Formula	System	Method	Remark	Result
amorphous InGaZnO4 of low density (5.24 g/cm³)	O atom (of those within 4 Å) whose 1s level changes most at an O vacancy holding one H (charge +1)	LAK ΔSCF on r2SCAN geometries	not checked against measurements; a learned potential made the glass; some sites aren't minima in HSE06; some sites include a lasting rearrangement of the glass	scatter (1σ) of the core-level O 1s binding-energy shift (over 24 sites) 0.52 eV
amorphous InZnO_x (In/Zn = 1/3)	O atom (of those within 4 Å) whose 1s level changes most at an O vacancy holding one H (charge -1; with two electrons trapped on metals)	LAK ΔSCF on r2SCAN geometries	not checked against measurements; a learned potential made the glass; most sites may ionize in a larger cell; some sites include a lasting rearrangement of the glass; most sites are probably less stable than at charge +1	scatter (1σ) of the core-level O 1s binding-energy shift (over 9 sites) 0.71 eV